DFT results

Q: What does DFT-r2SCAN give for tetragonal MgNi2Al3 [P4/mmm]?
A: The bandwidth of hyperbolic dispersion is 0.00 eV and the mean imaginary dielectric constant ε₂ due to interband transitions at wavelengths of 800 to 2500 nm is 31.

Task: estimate the r2SCAN+rVV10 result for triclinic C12H8P8 [P-1].
Answer: electron density-of-states effective mass 1.9 m_e, effective conduction band density of states (300 K) 6.8e+19 per cm³, energy separation between the two lowest conduction bands 0.29 eV, hole effective mass 3.2 m_e, m_h* (DOS) 5.7 m_e and effective valence band density of states (300 K) 3.4e+20 per cm³

Task: estimate the r2SCAN+rVV10 result for triclinic RbAcSn2Cl8 [P-1].
Answer: occupied Sn 5s band centre relative to the VBM -4.18 eV, per-atom electron population of the occupied Sn(5p) states 1.5, per-atom electron population of the occupied Cl(3p) states 5.4 and occupied Cl 3p band centre relative to the VBM -2.12 eV

Task: estimate the DFT-r2SCAN result for orthorhombic ScTi [Pbcm].
Answer: calculated band gap E_g 0.00 eV

Q: What does DFT-r2SCAN give for rhombohedral Ag6Ga [R-3]?
A: The interband contribution to ε_2 at 3 eV is 5.0 and the interband contribution to ε_2 at 5 eV is 4.1.

Q: What does r2SCAN+U give for monoclinic NaBaFe2F9 [P21/c]?
A: The Néel transition temperature is 19 K, the T_ord (mean field) is 162 K and the paramagnetic Curie temperature θ_p is -167 K.

Task: estimate the DFT-r2SCAN result for Ta3Nb2B6 [Cmmm].
Answer: lightness in the CIE L*a*b* color space 77, a* (CIELAB colour) 1, b* 6 and CIELAB chroma C* 6

Q: What does r2SCAN+rVV10 give for Ba3TaAs3O [Pnma]?
A: The volume per atom is 31.6 Å³/atom.

Task: estimate the r2SCAN+U result for triclinic Mn3(P2O7)2 [P1].
Answer: elastic modulus c44 36.1 GPa, elastic modulus c55 21.9 GPa, elastic modulus c66 44.1 GPa, elastic modulus c14 2.5 GPa, elastic modulus c15 36.5 GPa and elastic modulus c16 6.3 GPa

Task: estimate the r2SCAN shifted to the HSE06 gap result for tetragonal CsK2CdH5 [I4/mcm].
Answer: refractive index at 589 nm (E ⊥ c) 1.76 and index of refraction along c at a wavelength of 589 nm 1.79

Q: What does DFT-r2SCAN give for cubic Cr2Pt6B [Fm-3m]?
A: The V_zz(Cr) is 0.00 ×10²¹ V/m² and the V_zz(B) is 0.00 ×10²¹ V/m².

Q: What does r2SCAN+rVV10 give for monoclinic PdV2Te6 [C2/m]?
A: The volume per atom is 26.0 Å³/atom.